Calculated properties

Within r²SCAN, Mo$_5$B$_2$P (space group I4/mcm) is found to have a phonon energy below which half of the resistivity at 77 K lies of 15 meV.

Within PBEsol + spin-orbit coupling, A15 PtNb$_3$ (space group Pm$\bar{3}$n) is found to have a phonon energy below which half of the resistivity at 77 K lies of 11 meV.

Au$_4$ScY (space group P4/mmm) was studied in PBEsol + spin-orbit coupling, where its phonon energy below which half of the resistivity at 77 K lies equals 8.9 meV.

Within r²SCAN, Ga$_3$Co (space group P4$_2$/mnm) is found to have a phonon energy below which half of the resistivity at 77 K lies of 8.1 meV.